Simulation summary

According to PBEsol ΔSCF on r2SCAN+rVV10 geometries, a surface Pt atom (bonded to 9 Pt, and to C of the adsorbate; 0.2 Å above the adsorbate-free surface's top heavy atom; one of 3 alike) beside the adsorbed product of the step CCTBA → CO* + C11H10Co2O5* (CCTBA dissociates at its Co-C bond) on bare Pt(111) (coverage 0.94 per nm²) (remark: its lab check passed, but had no case like this; the program warned about the relaxation's electronic state; the product may have lower forms) has a Pt 4f7/2 core-level binding energy relative to EF (calibrated against one experimental peak) of 71.65 eV and a platinum 4f7/2 core-electron binding energy shift (ΔCEBE) from the same level in the substrate of 0.59 eV.